DFT results

- TaVAl6 [P4/mmm], Ge substituting for Al (next to 8 Al and 4 V), 8.33% Ge: r²SCAN lattice parameter a 3.790 Å, unit-cell parameter c 8.385 Å, average bond length at the dopant site (12 nearest neighbors) 2.761 Å, relative change in volume per atom 0.072 %